Simulation summary

With r2SCAN, we obtain for Ca₂RhAlO₆ in C2/m an average Rh-site bond length (6 nearest neighbors) of 1.952 Å.